DFT results

With DFT-r2SCAN, we obtain for Fe2Ge (space group Pbcm) a largest atomic magnetic moment of 2.79 μ_B, a saturation magnetisation μ_0M_s of 1.53 T, an unsigned degree of spin polarisation at E_F of 58 % and a magnetic energy difference ΔE = E_other − E_FM (lowest-energy other order) of 26 meV per magnetic atom.